Simulation summary

## surface reaction CH$_{2}$CH* + O* ⟶ C$_{2}$H$_{2}$* + OH* on the Ni(111) slab
harmonic transition-state theory on optB88-vdW//rev-vdW-DF2 results
remark: the same calculation in rev-vdW-DF2 missed its lab check on barriers
base-10 logarithm of the per-site forward rate constant in s⁻¹ at 200 °C and unit coverages: 3.1
base-10 logarithm of the per-site forward rate constant in s⁻¹ at 300 °C and unit coverages: 4.9
base-10 logarithm of the per-site forward rate constant in s⁻¹ at 400 °C and unit coverages: 6.1
log10 of the reverse rate constant in s⁻¹ at 300 °C, per site at unit coverages: 1.2

## amorphous In-Ga-Zn oxide (In:Ga:Zn = 1:3:2), Ga atom (bonded to 4 O; 2.91 Å from the defect) at interstitial H (charge +1; as a hydroxyl; nearest metals Ga at 2.5 Å, In at 2.6 Å, Zn at 2.7 Å, Ga at 2.9 Å and Ga at 3.3 Å)
LAK on r²SCAN geometries results
remark: such values missed their lab check; a learned potential made the glass
⁷¹Ga quadrupole coupling C_Q (eQV_zz/h): 10.8 MHz

## oxygen interstitial (O_i) in amorphous In-Zn oxide with In:Zn = 1:2, average over sites
DD-PBE0 results
remark: a learned potential made the glass; not checked against measurements, and a related check on crystals missed
E$_{CBM}$ - E(0/-2): 0.96 eV
E(0/-2) - E$_{VBM}$: 1.78 eV

## model SiOCH: methylated a-SiO$_{2}$, 2.8 Si-CH$_{3}$ nm⁻², 1.4 OH nm⁻², reaction O-H* + Mo(NtBu)2(NMe2)2 → O-Mo(NtBu)2(NMe2)* + HNMe2 (Mo(NtBu)2(NMe2)2 = bis(tert-butylimido)bis(dimethylamido)molybdenum), A = 1.45 nm², P = 10 Pa
transition-state theory on r²SCAN+rVV10 results
remark: this method missed its lab check on sticking probabilities; one patch of a glass that a learned potential made; the slab may have a lower form
log10 of the net rate per site in s⁻¹ at 150 °C, ignoring competing reactions: 4.1
log10 of the net rate per site in s⁻¹ at 250 °C, ignoring competing reactions: 3.9
log10 of the net rate per site in s⁻¹ at 350 °C, ignoring competing reactions: 3.0
log10 of the net rate per site in s⁻¹ at 450 °C, ignoring competing reactions: 2.1

## amorphous In-Ga oxide (In:Ga = 1:1), O atom (bonded to 1 In and 2 Ga; 3.58 Å from the defect) at interstitial H (charge +1; as a hydroxyl; nearest metals In at 2.7 Å, In at 2.7 Å, Ga at 2.8 Å, In at 2.8 Å and In at 2.9 Å)
r2SCAN meta-GGA results
remark: such values missed their lab check; a learned potential made the glass; includes a lasting rearrangement of the glass
¹⁷O quadrupole coupling constant (C_Q): 5.36 MHz
EFG tensor asymmetry: 0.30

## CH3C(CH3)NCCH adsorbed on Co/Si-terminated CoSi(100)
RPBE//rev-vdW-DF2 results
remark: the same calculation in rev-vdW-DF2 missed its lab check on binding energies
Gibbs adsorption energy within the harmonic approximation at 200 °C and 10 Pa: 0.18 eV
Gibbs adsorption energy within the harmonic approximation at 300 °C and 10 Pa: 0.49 eV
Gibbs adsorption energy within the harmonic approximation at 400 °C and 10 Pa: 0.81 eV

## adsorbate-free W(110) surface, ordered monolayer of the phosphonic acid C6H7O3P (R-PO(OH)2 → RPO3* + H2, R = phenyl), coverage 4.72 molecules nm⁻², 2 per surface cell
rev-vdW-DF2 results
remark: this kind of calculation missed its lab check
ML thickness (top atom of uncoated substrate to top atom of film, leaving out H): 7.2 Å

## F_O in amorphous In-Ga-Zn-O (In:Ga:Zn = 1:1:2), on a host O site, original nearest neighbours Ga (1.79 Å), Ga (1.85 Å) and Zn (1.94 Å)
HISS results
remark: a learned potential made the glass; not checked against measurements; one site in one model
energy change on filling the oxygen vacancy from ½F$_{2}$ (charge 0 before and +1 after, Fermi level at the conduction band edge, negative if favourable): -3.82 eV
energy change on filling the oxygen vacancy from ½F$_{2}$ (charge +2 before and +1 after, Fermi level at the conduction band edge, negative if favourable): -4.59 eV

## single Cu atom adsorbed on a pseudomorphic Ta bilayer on Mo(110)
DFT (PBEsol) results
remark: the same calculation in r2SCAN+rVV10 missed its lab check on metal adatoms; the added element's arrangement is assumed
adatom adsorption energy, E$_{ads}$ = E(slab+atom) − E(slab) − E(atom): -4.015 eV

## Y–Sc co-doped polar o-phase Hf$_{0.5}$Zr$_{0.5}$O$_{2}$ (Pca2_1) with Y on 3.12% and Sc on 3.12% of cation sites, compensated by vacancies on 1.56% of O sites, σ = 0, Hf$_{15}$Zr$_{15}$YScO$_{63}$ SQS (one configuration), homogeneous P reversal through Pbcm, O anions traversing the metal planes
r²SCAN+rVV10 results
remark: not checked against measurements
activation barrier for ferroelectric switching: 149.1 meV per formula unit
ΔE between final and initial polarization states, E$_{final}$ − E$_{initial}$, with dopants kept on their original sites: 3.6 meV per formula unit
c-axis spontaneous polarization, half the polarization change on switching: 66.6 μC/cm2

## amorphous InGaZnO$_{4}$ generated with a cooling rate of 270 K/ps, O atom (bonded to 3 In and 1 Zn; 3.88 Å from the defect) at interstitial H (charge +1; as a hydroxyl; nearest metals Zn at 2.3 Å, In at 2.6 Å, Ga at 2.6 Å, Zn at 2.7 Å and In at 3.0 Å)
r2SCAN meta-GGA results
remark: such values missed their lab check; a learned potential made the glass
¹⁷O quadrupole coupling constant (C_Q): 3.14 MHz
EFG tensor asymmetry: 0.88

## wurtzite AlN with Be on 16.7% of the cation sites and Ge on 16.7% of the cation sites, stress-free, one quasi-random Al32Be8Ge8N48 cell
r²SCAN+rVV10 results
average AIM (Bader) charge of Al: 2.50 e
average AIM (Bader) charge of Be: 1.73 e
average AIM (Bader) charge of Ge: 2.08 e
average AIM (Bader) charge of N: -2.30 e